| Formula | Symmetry | System | Theory | EA [eV] | measured |
|---|---|---|---|---|---|
| molybdic anhydride-II | P21/m, No. 11 | ultrathin sheet, 1-layer | LDA | 7.1 | MoO3 (Pnma): electron affinity = 6.4 eV |
| Al2PAs | R3m | (11-20) surface, 9.9 Å film | r²SCAN | 4.6 | - |